First-principles data

harmonic transition-state theory on RPBE//rev-vdW-DF2 predicts that the surface step SiH₄* + Br* → SiH₃* + HBr* on an Mo(110) slab carrying 6.2 preadsorbed Br atoms per nm² (cell cross-section 1.12 nm^2) (remark: an adsorbed state may be short-lived; the barrier may be too high, as the path starts above the reactants' lowest state; only an estimate, as no saddle converged; further bonds break past the saddle) has a log10(k_rev/s⁻¹) at 300 °C, per site at unit coverages of 6.8.

r2SCAN+rVV10 predicts that one H2O molecule in hydrogenated amorphous carbon with 36 atomic percent hydrogen (simulated as C₉₆H₅₄) (guest stationary in the most stable position of one cell, its centre 2.15 Å from the nearest atom of the empty glass, nearest guest–host pair H–C at 2.06 Å) (remark: the glass is a bond-switching model; for the intact gas, which may also react with the glass) has a net charge of the molecule from Bader analysis of -0.04 e, a longest intramolecular bond length of 0.975 Å, a max. atomic displ. (host atoms) of 0.08 Å and a distortion energy of the glass matrix of 0.03 eV.

RPBE on rescaled rev-vdW-DF2 geometries predicts that Ag_Nb in the outermost atomic layer of Nb(110) (remark: the same calculation in rev-vdW-DF2 missed its lab check on pure metals) has an E_sub (Ag replacing Nb, solid Ag and Nb as references) of -0.12 eV and a segregation energy E_seg with respect to the same type of site at a depth of 4.6 Å (negative if this site is favoured) of -0.69 eV.

harmonic transition-state theory on rev-vdW-DF2 gives the reaction Ru(Me-amd)2(CO)* → Ru(Me-amd)2* + CO* on Ru(0001) (Me-amd: N,N'-dimethylacetamidinate) (remark: this method missed its lab check on barriers; an earlier saddle may be higher) a log10 of the forward rate constant in s⁻¹ at 200 °C of 10.2, a log10 of the forward rate constant in s⁻¹ at 300 °C of 11.0, a log10 of the forward rate constant in s⁻¹ at 400 °C of 11.5 and a log10(k_rev/s⁻¹) at 300 °C, per site at unit coverages of 8.8.

ωB97M-V without VV10//ωB97X-D3(BJ) gives gaseous TeO2Cl (name: chlorodioxotellurium) (remark: not checked against measurements) a mean static electronic polarizability ⟨α⟩ of 9.11 Å³.

ωB97M-V//ωB97X-D3(BJ) predicts that the gas-phase dissociation WO2(OH)⁻ → WO(OH)⁻ + O (remark: not checked against measurements; a ground state's spin is unsure) has a D(0 K) of 7.78 eV.

r2SCAN on r2SCAN+rVV10 geometries predicts that a slab model of the monoclinic HfO₂ (010) surface (P21/c, free-standing, 6 cation layers) (each surface carrying 3 added H₂O per 26 Å²) (remark: not checked against measurements; some molecules are loosely bound and turn easily; sensitive to the arrangement of H) has a vacuum-level difference ΔE_vac between the two sides (absolute value) of 0.02 eV.

RPBE on r2SCAN+rVV10 geometries predicts that one Au atom on a substrate-free 1T-HfSe₂ single layer with an isolated Se vacancy in the upper atomic plane of Se (remark: the same calculation in r2SCAN+rVV10 missed its lab check) has an adsorption energy at the most stable site, relative to the isolated atom (positive = bound) of 3.40 eV, a saddle-point energy for permeation relative to the free atom of -0.15 eV, an energy relative to an adatom on the pristine sheet at its deepest site of -2.82 eV and an energy of the penetration transition state referenced to the adatom on the pristine sheet of 0.43 eV.

r2SCAN predicts that the C40 NbSi2(0001) / 6.7 Cl atoms per nm² / C40 NbSi2(0001) junction (listed from the bottom up, close-packed rows parallel) (remark: an idealized interface) has an average QTAIM (Bader) charge of the interlayer Cl atoms of -0.65 e, a closest Cl-Si approach of 2.57 Å and a closest Cl-Nb approach of 2.45 Å.

PBE0-D3(BJ)//ωB97X-D3(BJ) predicts that the formation of SiH₂I and HI from SiH₂I₂ and a free H atom via gas-phase abstraction has a reaction enthalpy ΔHr (298 K) of 8.1 kJ/mol.

r2SCAN+rVV10 gives a cluster of 4 rhodium atoms on a bare (101̄0)-oriented wurtzite ZnO substrate (energetically best mounded or standing shape) (remark: its magnetic state differs between methods) a shortest Rh-Rh distance in the cluster of 2.41 Å, a d_min(O_surf) of 2.13 Å, a net Bader charge of the cluster of 0.33 e, a sum of the Hirshfeld spin moments of the cluster atoms of 5.8 μ_B and an adhesion energy relative to the free cluster frozen in its supported geometry (positive = bound) of 5.36 eV.

r2SCAN on r2SCAN+rVV10 geometries predicts that the reaction Si-O + H2O → Si-OH + H-O of one molecule with one Si-O bond in CaMgSi₂O₆ glass (for one 1.7 Å Si–O bond chosen for its low-energy transition state, attacked Si coordinated by 5 O, leaving O by 2 Si, Si–O–Si angle 126°) (remark: not checked against measurements; a learned potential made the glass; other bonds change too; the search is unsure in glasses with a metal) has an energy of the pre-reaction complex relative to the gas-phase molecule and the bare glass of -0.42 eV.